{"formula": "Al2Ni9Sb", "sg": "#123", "xc": "DFT-r2SCAN", "mean Bader basin volume (Ni) [Å³]": 12.4, "mean Bader basin volume (Al) [Å³]": 5.2, "mean Bader basin volume (Sb) [Å³]": 15.6}
{"formula": "WMnFe4", "sg": "F-43m", "xc": "DFT-r2SCAN", "field gradient Vzz (W) [×10²¹ V/m²]": 0.00, "field gradient Vzz (Mn) [×10²¹ V/m²]": 0.00, "field gradient Vzz (Fe) [×10²¹ V/m²]": -6.58, "field gradient's asymmetry (Fe)": 0.00}